Calculated properties

* F-terminated amorphous HfO2 (6.7 F nm⁻²), surface Hf atom (bonded to 3 O and 3 F, and to Br of the adsorbate; 2.7 Å below the adsorbate-free surface's top heavy atom) beside intact adsorbed HBr, adsorbed at a surface density of 0.84 × 10¹⁴ per cm²: PBEsol ΔSCF on r2SCAN+rVV10 geometries (remark: its lab check passed, but had no case like this; one small patch, and a learned potential made the glass; the surface is metastable, as it has a lower form; at best metastable, as a reacted form is lower; a bond of the surface opens; less sure for a transition metal in a compound) Hf 4f7/2 BE shift from the substrate signal 0.64 eV